Simulation summary

According to DFT-r2SCAN, scheelite-type NaIO₄ has a basal-plane hole effective mass of 6.9 m_0 and a m*h,∥c of 20 m_0.
According to r²SCAN+U, Na₂CaUO₄ [P2/m, no. 10] has a hole effective mass along [010] of 2.9 m_0 and a m*h,∥c of 26 m_0.
According to r²SCAN+rVV10, C₂H₆N₂O [P2₁2₁2₁, no. 19] has a hole effective mass along [010] of 2.6 m_0, a hole mass along the a-axis of 6.0 m_0 and a m*h,∥c of 40 m_0.
At the DFT-r2SCAN level, Na4TmSc3Se8 [R-3m] shows a basal-plane hole effective mass of 0.44 m_0 and a m*h,∥c of 4.4 m_0.
According to DFT-r2SCAN, Eu₄Mg₃H₁₄ [P6̄2m, no. 189] has a basal-plane hole effective mass of 45 m_0.
According to r²SCAN+rVV10, OsHBrCl6 [P1] has a m*h,∥c of 1.1 m_0 and a hole effective mass at 6° from the normal to the ac plane of 23 m_0.
According to r²SCAN+U, CuCo(SO₄)₂ [P2₁/c, no. 14] has a hole effective mass along [101̄] of 1.8 m_0 and a hole effective mass mh* at 22° from the (100) normal of 4.1 m_0.
At the r²SCAN+rVV10 level, Zn3In2Se6 [R3] shows a basal-plane hole effective mass of 2.1 m_0 and a m*h,∥c of 0.37 m_0.
At the DFT-r2SCAN level, TlSeO₄ [R32, no. 155] shows a basal-plane hole effective mass of 5.1 m_0 and a m*h,∥c of 7.0 m_0.
According to r²SCAN+rVV10, In₂GeI₈ [C2/m, no. 12] has a hole effective mass along [010] of 1.2 m_0, a m*h (4° off [101̄]) of 1.5 m_0 and a mh* (29° from c*) of 1.7 m_0.
According to DFT-r2SCAN, Nb₂Pt₃S₈ [Pbam, no. 55] has a m*h,∥c of 0.92 m_0, a hole mass along the a-axis of 1.3 m_0 and a hole effective mass along [010] of 2.4 m_0.
At the r²SCAN+rVV10 level, RbKHg₂Br₆ [R3, no. 146] shows a basal-plane hole effective mass of 0.73 m_0 and a m*h,∥c of 0.62 m_0.
According to DFT-r2SCAN, GeSiON₂ [Cm, no. 8] has a hole mass along the a-axis of 1.7 m_0, a hole effective mass along [010] of 3.0 m_0 and a m*h,∥c of 19 m_0.
According to DFT-r2SCAN, KZn₂AcF₈ [I4̄, no. 82] has a basal-plane hole effective mass of 37 m_0 and a m*h,∥c of 30 m_0.
At the r²SCAN+rVV10 level, CeAg₂HgCl₈ [P2/m, no. 10] shows a hole effective mass along [010] of 1.1 m_0, a m*h (14° off [101]) of 7.9 m_0 and a m*h (12° off [101̄]) of 18 m_0.
According to r²SCAN+rVV10, Rb₄Np₃PuSe₈ [R3̄m, no. 166] has a basal-plane hole effective mass of 0.61 m_0 and a m*h,∥c of 18 m_0.